Simulation summary

compound; functional; field gradient Vzz (Gd) [×10²¹ V/m²]; field gradient's asymmetry (Gd); quadrupole coupling size (Gd) [MHz]; highest NQR line (Gd) [MHz]; field gradient Vzz (V) [×10²¹ V/m²]; field gradient's asymmetry (V)
perovskite GdO₃V; r2SCAN+U; -13.9; 0.03; 426; 213; -6.29; 0.24